Calculated properties

Q: What does PBE0 give for SnBH₃S (space group #156)?
A: The Eg (PBE0) is 2.75 eV.

Q: What does r²SCAN give for BaGa₄ (space group #139)?
A: The mass density is 6.18 g/cc, the decomposition energy ΔEd (compound minus competing phases) is -121 meV/atom, the cohesive energy is 3.19 eV/atom and the D(EF) is 0.25 per eV per atom.

Task: estimate the r2SCAN+rVV10 result for NbO2I (space group Pnma).
Answer: ε(0) 14

Q: What does r²SCAN give for CuAu-ordered Ga₀.₅Al₀.₅As (space group #115)?
A: The electronic dielectric constant is 9.66.

Task: estimate the HSE result for In3AsSe2Br2 (space group Imm2).
Answer: computed minimum vertical gap between the valence and conduction bands 1.97 eV

Task: estimate the r²SCAN result for Y2TiSiO7 (space group Cm).
Answer: atomic volume 14 Å³ per atom

Task: estimate the r²SCAN result for CeInNSe2 (space group P4/nmm).
Answer: formation energy from the elements -1.3 eV/atom

Task: estimate the r2SCAN+rVV10 result for YSbBr₆ (space group #149).
Answer: formation energy from the elements -1.4 eV/atom

Task: estimate the r2SCAN+rVV10 result for BiSbBr2 (space group C2/m).
Answer: atomic volume 34 Å³ per atom

Task: estimate the HSE result for RbGaF4 (space group P4/mbm).
Answer: computed minimum vertical gap between the valence and conduction bands 8.22 eV

Task: estimate the GGA-PBEsol result for Ti₄AlSiC₂ (space group #187).
Answer: atomic volume 13 Å³ per atom

Q: What does r2SCAN, from the optical spectrum give for HfTaB₃ (space group #63)?
A: The intraband plasma frequency is 4.26 eV.